Within DD-RSH-CAM, Zn_Al in GaAlSb2 (space group P-4m2) (ordered alloy) is found to have a minimum Zn–Sb interatomic distance in charge state -1 of 2.64 Å and an off-center displacement of Zn (charge state -1) of 0.01 Å.